{"compound": "otherwise uncovered silicon (001) surface with 2×1 periodicity", "system": "reaction Si2H5* → SiH(SiH3)* + H* (decomposition of an adsorbed fragment; the group's H moves to a surface Si atom that is two bonds from its site, and its Si atom bonds to a surface Si atom that is two bonds from its site) at the two atoms of one dimer (Si-Si2H5 and Si-H), 2.36 nm² supercell", "method": "transition-state theory on HSE06-D3(BJ)//r²SCAN+rVV10", "remark": "r2SCAN+rVV10 missed its lab check on barriers; a bare dimer is flat rather than buckled in some state; a lower path may exist; its electronic state is in doubt; other bonds change too", "common logarithm of the reaction rate constant over the barrier (s⁻¹) at T = 400 °C": 5.5, "common logarithm of the reaction rate constant over the barrier (s⁻¹) at T = 600 °C": 7.5, "common logarithm of the reaction rate constant over the barrier (s⁻¹) at T = 800 °C": 8.8, "common logarithm of the reaction rate constant over the barrier (s⁻¹) at T = 1000 °C": 9.6}
{"compound": "(101) face of low cristobalite (SiO₂) bearing 4.9 Cl atoms per nm²", "system": "etch step (*O)3SiCl + HF(g) + HF(g) → (*O)3SiF + HCl(g) + HF(g) (HF replacing Cl, with a second HF as the proton's relay), cell area 1.63 nm²", "method": "transition-state theory on rev-vdW-DF2//r²SCAN+rVV10", "remark": "r2SCAN+rVV10 missed its lab check on barriers", "log10 of the rate constant in s⁻¹ for passage from the adsorbed state through the TS at 25 °C": -4.9, "log10 of the rate constant in s⁻¹ for passage from the adsorbed state through the TS at 250 °C": 1.8, "log10 of the rate constant in s⁻¹ for passage from the adsorbed state through the TS at 600 °C": 5.4}